First-principles data

## LaAuAl$_{3}$ (I4mm, no. 107), element: Au
PBEsol, harmonic results
PBEsol frequency of the lowest zone-center optical mode (imaginary given as negative): 82 cm⁻¹
PBEsol maximum zone-center phonon frequency without the nonanalytic term: 348 cm⁻¹
PBEsol frequency of the softest cell-doubling mode (negative values denote imaginary modes): 58 cm⁻¹
PBEsol minimum phonon frequency ω$_{min}$ (negative if imaginary, otherwise set to 0): 0 cm⁻¹
maximum phonon frequency (PBEsol): 351 cm⁻¹
average phonon frequency (PBEsol): 192 cm⁻¹

## PdPt$_{4}$S$_{5}$ (Cccm, no. 66)
r²SCAN results
shear modulus G: 33 GPa
elastic modulus (E): 91 GPa